Calculated properties

W3Ta8Mo (Immm)
functional: DFT (r2SCAN)
frequency of the lowest Γ-point optical mode (negative values denote imaginary frequencies): 101.7 1/cm

Lu2O2S (P6_3/mmc)
functional: DFT (PBEsol)
ΔHf: -3.2 eV per atom

Cd4LaY (F-43m)
functional: DFT (PBEsol)
ΔHf: -0.3 eV per atom

FI3Li2V (Immm)
functional: DFT (r2SCAN)
ΔHf: -1.5 eV per atom

ordered BeS0.5Se0.5 (P-4m2), -1% biaxial strain in the (100) plane
functional: AM05
theoretical Eg (direct): 2.555 eV

CdPb2S2Se (P-3m1)
functional: GLLB-SC
average electron effective mass: 0.28 m_e

Cd2ZnF6 (P-3m1)
functional: DFT (r2SCAN)
average electron effective mass: 0.37 m_e

GeRhRuTi (F-43m), on the lattice of MnRuRhGe
functional: WC
electronic DOS in a window of about ±0.2 eV centered on the Fermi energy: 1.203 states/eV per atom
average Fermi velocity: 1.949 10⁵ m/s

GaNbO4 (P21212)
functional: DD-r²SCANH
theoretical bandgap: 4.2 eV

AlAsS4 (I-4)
functional: hybrid DFT (HSE06)
theoretical Eg (direct): 3.080 eV

PbS4Zn3 (P-43m)
functional: MGGAC
hole effective mass mh* harmonically averaged over directions: 0.939 m_e

ordered CdGe0.5Si0.5As2 (I-42m)
functional: DFT (r2SCAN)
V/N: 25 Å³/atom

B6NbW2 (R-3m)
functional: DFT (PBEsol)
remark: doubtful: the cell and its end members may not have kept one structure
enthalpy of mixing ΔH_mix from the P6/mmm end members NbB2 and WB2: -19.02 meV per atom

Ni2SnZr2 (Cmmm), +1.5% biaxial strain in the (010) plane
functional: SevenNet-l3i5 (machine-learned potential)
E_strained − E_unstrained: 3.471 meV per atom
mean in-plane stress (negative in compression): 2.081 GPa

CuO (P4_2/mmc), -1.6% uniaxial strain along [100]
functional: DFT (r2SCAN)
frequency of the lowest Γ-point optical mode (negative values denote imaginary frequencies): 174.7 1/cm

Ba2MgAlBO6 (R3m)
functional: DFT (PBEsol)
hole effective mass mh* harmonically averaged over directions: 1.192 m_e
highest Γ-point phonon frequency of the simulation cell: 1150 1/cm